Simulation summary

Compound  Space group  Case  Theory  Remark  Result
RuAl  Pm-3m  Pt on Ru's site at the antiphase boundary on (112), with a shift of 1/2[11-1], after sliding sideways from the ideal structure  DFT (r2SCAN)  not checked against measurements  segregation energy (on the site nearest the fault plane, negative if bound) 0.884 eV; segregation energy (on the lowest site near the fault, negative if bound) 0.369 eV
breakdown of WO(C₂H₄)F₃ already adsorbed on tungsten (110) into WOF₃* and C₂H₄*  -  -  r2SCAN+rVV10//rev-vdW-DF2  this method puts whole depositions too far uphill  reaction energy (each species adsorbed separately) -0.85 eV
gaseous ZrF3(SMe2)  -  name: (dimethyl sulfide)trifluorozirconium  ωB97M-V//ωB97X-D3(BJ)  not checked against measurements; a ground state's spin is unsure  adiabatic electron affinity 0.47 eV
polar orthorhombic (Pca21) ZrO2 with La on 12.5% of the cation sites, Ti on 6.25% of the cation sites and compensating vacancies on 3.12% of the O sites  -  stress-free, one quasi-random Zr26La4Ti2O62 cell  r2SCAN+rVV10  the polar phase is strongly distorted  density 5.969 g/cm³; effective polar phonon frequency 233 cm-1
hexagonal GeO₂  -  As at the O position  DFT (r2SCAN)  -  unpaired electrons (charge +5) 0.0; unpaired electrons (charge +3) 0.0; unpaired electrons (charge +1) 0.0; unpaired electrons (charge 0) 1; unpaired electrons (charge -1) 0.0; local moment on the As atom (charge 0, in its PAW sphere) 0.41 μB
a 2-atom Co cluster on bare Si(100), with buckled dimers (p(2×2))  -  unreacted with the surface  rev-vdW-DF2  the same calculation in r2SCAN+rVV10 missed its lab check; an atom lies within the surface; the flat form isn't level  energy of the heaped or upright form less the flat-lying form 0.52 eV
the gas-phase reaction CH2CHCHCCCH2 → CH2CCHCCCH2 + H  -  -  CCSD(T)//PBE0-D3(BJ)  not checked against measurements  reaction enthalpy at 298 K 385.8 kJ/mol
amorphous Al2O3 on amorphous InGaZnO4  -  O atom (bonded to 2 Al at 1.76 to 1.82 Å and 1 Ga at 1.96 Å; 0.9 Å into the amorphous Al2O3 from the interface) in a stack  hybrid DFT (HSE06)  one small model of the interface  intrinsic-atomic-orbital (IAO) charge of O (ground state) -0.88 e
α-cristobalite SiO2(101) with 2.4 OSiMe3 and 2.4 OH per nm²  -  C atom (in C6H10; bonded to 2 C, and to C of the surface) of reacted 3-hexyne (turned into C7H13 (with CH3 from the slab, on Si)), coverage 0.61 per nm²  r2SCAN ΔSCF on r2SCAN+rVV10 geometries  its lab check passed, but had no case like this; one of several forms of this termination; other products may be lower  core-level C 1s binding energy (from the vacuum level of the adsorbate-free surface, calibrated to one measured line) 289.07 eV
zinc-blende GaAs  -  N–vacancy pair moving on the As sublattice, path: the lowest for long-range travel, charge +1  DFT (r2SCAN)  a rival form or path lies close; this method missed its lab check  migration barrier at a hydrostatic volume change of -1.5% 2.733 eV; migration barrier at a hydrostatic volume change of +1.5% 2.607 eV; migration barrier at -2% biaxial strain in the (001) plane in the most favourable orientation 2.819 eV; migration barrier at -1% strain under uniaxial stress along [110] in the most favourable orientation 2.706 eV; migration barrier at +1% strain under uniaxial stress along [110] in the most favourable orientation 2.637 eV
a free-standing (101) film of 5 cation layers cut from rutile (P42/mnm) SnO2  -  bare  r2SCAN+rVV10  this method missed its lab check  change from the bulk in the spacing between cation layers 1 and 2 (counted from the surface, mean of both faces) -1.7 %; change from the bulk in the spacing between cation layers 2 and 3 (counted from the surface, mean of both faces) 0.3 %
Ce-alloyed polar Pca2₁ Hf₀.₅Zr₀.₅O₂ with Ce on 6.25% of cation sites  -  (001) film at -1% biaxial strain, one quasi-random Hf15Zr15Ce2O64 cell, uniform polarization reversal with the polar and spacer layers swapping roles  DFT (PBEsol)  not checked against measurements  switching barrier 47.5 meV per formula unit; energy of the reversed state relative to the start, with the dopants left in place -0.4 meV per formula unit; spontaneous polarization (half the charge switched along c) 54.5 μC/cm²
wurtzite GaN  #186  B–vacancy defect pair (B(Ga)–v(Ga)), charge 0, spin 3/2, about C1 symmetry, nucleus: Ga with 4 N at 1.92 to 1.95 Å, 5.44 Å from the atom with the most spin  hybrid DFT (HSE06)  the isotropic part lacks core polarization  isotropic ⁶⁹Ga hyperfine coupling a -34.1 MHz; axial ⁶⁹Ga hyperfine coupling b (A∥ = a + 2b) -0.25 MHz
adsorbate-free Ru (0001) facet  -  C atom (bonded to O and Ru, and to 3 Ru of the surface; one of 2 alike) of intact adsorbed RuCpEt(CO)2, coverage 0.99 per nm²  RPBE ΔSCF on r2SCAN+rVV10 geometries  its lab check passed, but had no case like this; at best metastable, as a reacted form is lower  core-level C 1s binding energy (from the Fermi level, calibrated to one measured line) 285.32 eV
cubic In₂O₃  -  O–O defect pair (Oᵢ–Oᵢ), charge 0, atom: O with 1 O at 1.49 Å and 2 In at 2.09 to 2.18 Å, part of the defect  r2SCAN ΔSCF  such values missed their lab check  core-level O 1s binding-energy shift (relative to the perfect crystal) 1.64 eV; initial-state part of the O 1s shift (relative to the perfect crystal) 1.08 eV; final-state (screening) part of the O 1s shift (relative to the perfect crystal) 0.56 eV
indium zinc oxide (amorphous, 1 In per 3 Zn)  -  Zn atom (neighbours O at 1.92, 1.94 and 2.09 Å; H at 1.76 Å; nearest metal Zn at 2.95 Å; 1.76 Å from the defect) at an O vacancy holding two H (charge +2; as one H on metal and a hydroxyl; the missing O was bonded to 3 In and 1 Zn; nearest metals Zn at 2.1 Å, In at 2.1 Å, In at 2.2 Å, In at 2.7 Å and Zn at 2.8 Å)  LAK ΔSCF on r2SCAN geometries  not checked against measurements; a learned potential made the glass; without the cell's charged background, about 0.2 eV higher per unit of positive charge  core-level Zn 2p binding-energy shift (relative to its element's mean in the defect-free film) 0.23 eV